At the rigid-ion Morse (force field) level, ordered Ba₀.₅Sr₀.₅TiO₃ (space group Pm, No. 6) ((100) plane strained biaxially by +1.6%) (remark: doubtful) shows an energy relative to the unstrained cell of 4.295 meV/atom and a mean in-plane stress, positive in tension of 3.354 GPa.
According to PBE+D3(BJ), ordered InTe₀.₂₅Se₀.₃₇₅S₀.₃₇₅ (space group P3m1, No. 156) (under uniaxial strain of -1.6% in the [11̄00] direction) has a mean transverse strain of 0.433 %.
According to PET-OMat-S (machine-learned potential), ordered InAs₀.₅Sb₀.₅ (space group Pmn2₁, No. 31) has a bulk modulus of 42 GPa.
At the r2SCAN0 level, SnPb4SeTe4 (space group R3m) shows a calculated band gap of 1.35 eV.
According to GFN1-xTB (tight binding), In₅Al₂P₂As₅ (space group R3m, No. 160) (+2% [0001] uniaxial strain, lateral dimensions fixed) has an energy relative to the unstrained cell of 2.932 meV/atom and a uniaxial stress, positive in tension of 1.839 GPa.
According to DFT (LDA), sphalerite ZnTe has a hole mass (harmonic mean over directions) of 0.180 m_e. In the lab, it shows a hole mass of 0.65 m_e (zincblende).
According to DFT (LDA), zinc-blende HgSe (space group F-43m) has a bulk modulus of 58 GPa. As measured, it has a bulk modulus of 51.7 GPa (zincblende).
According to DFT-PBEsol, LuAlN2 (space group P4/mmm) has a bulk modulus of 209 GPa.
At the PET-OMat-S (machine-learned potential) level, CdCoS₂ (space group R3m, No. 160) shows a formation energy of -0.32 eV/atom.
At the WC level, CuInSe₂ (space group P4̄m2, No. 115) shows a lowest optical phonon at the zone centre (negative if imaginary) of 49.35 cm⁻¹.
At the DFT-PBE level, a 2D sheet of GeSe (in-plane strain: -1.5%, biaxial) shows a lowest optical phonon at the zone centre (negative if imaginary) of 73.39 cm⁻¹.
At the DFT (LDA) level, stannite Cu₂MnSnSe₄ (space group I4̄2m, No. 121) (lattice fixed to that of Cu₂HgSnSe₄) shows a net magnetic moment of 0.59 μB/atom.